{"compound": "hydroxylated rutile-phase SnO2(110) with 4.7 and 4.7 nm⁻² of terminal and bridging OH respectively, after substituting Br for 9.3 nm⁻² of OH", "system": "removal of one surface atom as SnBr4(g), 1.29 nm^2 surface supercell", "method": "HSE06//r2SCAN+rVV10", "remark": "not checked against measurements; an upper bound; its electronic state is in doubt; sensitive to the slab's thickness", "lowest removal energy found among the sites, with any ligands supplied by the surface [eV]": 0.57}
{"compound": "AlN", "space_group": "P6_3mc", "system": "lattice Al atom given an initial recoil energy, wurtzite lattice, 4 N nearest neighbours, simulation cell of 192 atoms at 0 K, initial velocity at roughly 3° to [10-10] and 59° to the direction towards a bonded neighbour, along a line passing 0.5 Å from the N atom 3.6 Å in front", "method": "r2SCAN molecular dynamics", "remark": "not checked against measurements; a lower window of damage may have been missed; from the kinematics of one head-on collision with a free atom", "minimum hydrogen ion kinetic energy to reach the recoil threshold for any stable defect [eV]": 670, "minimum helium ion kinetic energy to reach the recoil threshold for any stable defect [eV]": 207, "minimum boron ion kinetic energy to reach the recoil threshold for any stable defect [eV]": 114, "minimum fluorine ion kinetic energy to reach the recoil threshold for any stable defect [eV]": 95.9, "minimum argon ion kinetic energy to reach the recoil threshold for any stable defect [eV]": 96.6, "minimum arsenic ion kinetic energy to reach the recoil threshold for any stable defect [eV]": 119}
{"compound": "reaction IrCp(CO)2* → Ir(cyclo[CCHCHCHCH])(CO)2* + H* on Ir(111) precovered with 5.6 CO per nm²", "system": "cell cross-section 1.61 nm^2", "method": "harmonic transition-state theory on RPBE//rev-vdW-DF2", "remark": "an adsorbate's ring lies on the surface, and has nearly left its metal; may be too fast, as any rise to the separated fragments isn't counted; the reactant is unbound in this method, so this means little", "log₁₀ of the forward rate constant kf (s⁻¹) at 200 °C": 8.2, "log₁₀ of the forward rate constant kf (s⁻¹) at 300 °C": 9.2, "log₁₀ of the forward rate constant kf (s⁻¹) at 400 °C": 9.9}
{"compound": "reaction Ti(N(CH3)2)2Cl2* → Ti(N(CH3)2)2Cl* + Cl* on Al-terminated Al3Ti(110) precovered with 8.6 C per nm²", "system": "cell cross-section 1.4 nm^2", "method": "r2SCAN+rVV10//rev-vdW-DF2", "remark": "the same calculation in rev-vdW-DF2 missed its lab check on clean surfaces' barriers; the surface itself rearranges; the layer rearranges into a higher form than its reference, and a lower one may exist; an adsorbed state may be short-lived; the layer rearranges into a lower form than its reference; the layer has a lower arrangement that the search missed; the barrier may be too high, as the path starts above the reactants' lowest state; counts from the reactant's rearranged layer; may include a further rebuilding of the surface; the barrier may be too low, as DFT didn't follow the whole path", "Ea of the reverse step, with the products adsorbed apart as the reference [eV]": 1.56}
{"compound": "amorphous ternary oxide containing gallium and zinc in a mole ratio of 1 to 5", "system": "Zn atom (bonded to 4 O; 3.30 Å from the defect) at an O vacancy with one H 2.6 Å away (charge -1; as H on metal; the missing O was bonded to 1 Ga and 2 Zn; the metals nearest to the vacant site are Zn at 1.4 Å, Zn at 1.5 Å, Zn at 1.8 Å, Ga at 2.5 Å and Zn at 2.9 Å)", "method": "r2SCAN meta-GGA", "remark": "not checked against measurements; a learned potential made the glass; it may ionize in a larger cell; metals trap two of the electrons, and in HSE06 such forms are almost never as stable as charge +1; without the cell's charged background, about 0.2 eV higher per unit of positive charge; with the core hole its sign may differ", "Zn 1s BE shift (initial state only) vs. mean Zn BE of the defect-free film [eV]": -0.01, "defect-induced initial-state shift in the Zn 1s binding energy of the same atom [eV]": 0.03}
{"compound": "the reaction CH3OH* → CH2OH* + H* on Ru(0001) precovered with 2.0 CH2CHCHCH2 per nm²", "system": "1.02 nm² cell", "method": "r2SCAN+rVV10//rev-vdW-DF2", "remark": "the same calculation in rev-vdW-DF2 missed its lab check on clean surfaces' barriers; any barrier to entering the layer is left out", "energy of the activated complex relative to the reactant in the gas phase [eV]": 0.03}
{"compound": "cleavage of SiH2(SiH3)-H at the Si-H bond by OH⁻ in the presence of N(CH3)4⁺ in aqueous solution, as a model of silicon", "system": "3 more waters included explicitly, 1 mol dm⁻³ etchant with its components already associated, proceeds associatively", "method": "PBE0-D3(BJ)/SMD//B3LYP-D4", "remark": "this method missed its lab check", "overall free-energy barrier ΔG‡ (25 °C, largest climb from the reactants or any earlier minimum) [kJ mol⁻¹]": 58.0, "lg(k/s⁻¹) per bond from Eyring theory at 25 °C and c(preassociated etchant) = 1 mol/L": 2.6}
{"compound": "amorphous ternary oxide containing indium and zinc in a mole ratio of 1 to 5", "system": "O atom (bonded to 2 In and 3 Zn at 1.99 to 2.34 Å), defect-free quenched configuration #5", "method": "r2SCAN meta-GGA", "remark": "such values missed their lab check; a learned potential made the glass; the sign means little, as η is near 1", "C_Q(¹⁷O) [MHz]": 1.08, "EFG asymmetry parameter η": 0.98}
{"compound": "amorphous Al2O3 surface with OH at an areal density of 7.2 nm⁻²", "system": "N atom (bonded to 2 C and Ta, and to Al of the surface) of intact adsorbed Ta(NMe2)5, adsorbed at an areal density of 0.45/nm²", "method": "PBEsol ΔSCF on r2SCAN+rVV10 geometries", "remark": "not checked against measurements; one small patch, and a learned potential made the glass; the surface is metastable, as it has a lower form; partly dissociated, with a bond stretched by over 18%; at best metastable, as a reacted form is lower; a bond of the surface opens", "N 1s core-level shift vs. N bonded to 2 C and Ta in gas-phase Ta(NMe2)5, averaged over 5 such atoms [eV]": 0.18}
{"compound": "polar orthorhombic HfO2 (space group 29) with cation-site Tb at 6.25% and compensating O vacancies on 1.56% of the O sublattice", "system": "unstressed, disorder represented by a single Hf30Tb2O63 quasirandom cell", "method": "r2SCAN meta-GGA", "remark": "not checked against measurements", "arithmetic mean of the Voigt and Reuss bulk moduli [GPa]": 211, "modulus of rigidity (Hill average) [GPa]": 107}
{"compound": "OH-terminated monoclinic ZrO2(001) (7.5 bridging OH nm⁻²)", "system": "band of the bend of OH bonded to two Zr (the 3rd highest in wavenumber of 4 such; 3 modes per cell) at the reacting site before the step O-H* + SiMe3(NMe2) → O-SiMe3* + HNMe2, supercell cross-section 1.1 nm²", "method": "r2SCAN+rVV10", "remark": "such values missed their lab check in r2SCAN+rVV10; less sure, as it couples to atoms that were held", "ω_harm (intensity-weighted mean) [cm^-1]": 577, "ν̃_harm with H replaced by ²H [cm^-1]": 476}
{"compound": "Ge(110):H (one H per top Ge atom) after 4.4 nm⁻² of the H is displaced by Cl", "system": "reaction H(surface) + HCl(g) → Cl(surface) + H2(g), 1.36 nm^2 surface supercell", "method": "r2SCAN+rVV10", "remark": "this method missed its lab check on metals", "average reaction energy from zero to this coverage [eV]": -0.69, "average reaction energy from 2.2 per nm² to this coverage [eV]": -0.66}
{"compound": "gaseous LaCl2(NEtMe)", "system": "name: dichloro(ethylmethylamido)lanthanum", "method": "G0W0@ωB97X-D3(BJ)//ωB97X-D3(BJ)", "remark": "not checked against measurements", "binding energy of occupied level 7 counted down from the HOMO, degenerate levels counted once [eV]": 11.6, "binding energy of occupied level 8 counted down from the HOMO, degenerate levels counted once [eV]": 12.8, "binding energy of occupied level 9 counted down from the HOMO, degenerate levels counted once [eV]": 13.0, "binding energy of occupied level 10 counted down from the HOMO, degenerate levels counted once [eV]": 13.8, "binding energy of occupied level 11 counted down from the HOMO, degenerate levels counted once [eV]": 14.8, "binding energy of occupied level 12 counted down from the HOMO, degenerate levels counted once [eV]": 15.3}
{"compound": "amorphous Si3N4 with 4.3 NH2 and 4.3 NH per nm²", "system": "etch step (*N)3Si(NH2) + HF(g) + HF(g) → (*N)3SiF + HF(g) + NH3(g) (HF replacing NH2, with a second HF as the proton's relay), site with one Si atom initially bonded to four N atoms (1.73, 1.73, 1.79, 1.79 Å), 1.16 nm² surface cell", "method": "ωB97M-V//r2SCAN+rVV10", "remark": "r2SCAN+rVV10 missed its lab check on barriers; a higher saddle may lie on the way; its edge-sharing tetrahedra may be unusually reactive; one patch of a glass that a learned potential made; one site of one small amorphous model; the saddle covers only a later part of the step; the saddle covers only part of the step; the surface is metastable, as it has a lower form", "backward barrier from the adsorbed product state [eV]": 1.02}
{"compound": "4H-SiC(0001), with one H on each top Si atom", "system": "reaction Si-H* + WF6 → Si-WF5* + HF (ligand exchange on a hydrogen-ended surface), 0.98 nm² cell", "method": "r2SCAN+rVV10", "remark": "on the hexagonally stacked one of this polytype's two terraces", "vacuum-aligned highest occupied eigenvalue of the initial slab [eV]": -6.13, "lowest unoccupied eigenvalue of the slab prior to the step (E_vac = 0) [eV]": -3.29, "change in the slab's outward dipole per supercell on going from the initial surface to the saddle point [e Å]": -0.29}
{"compound": "gas-phase silylation Hf(N(CH3)2)3Cp + SiH4 → Hf(N(CH3)2)3(SiH3) + CpH", "method": "ωB97M-V//ωB97X-D3(BJ)", "remark": "not checked against measurements", "enthalpy of activation at 298 K (singlet pathway, from separated reactants) [kJ mol⁻¹]": 247.4}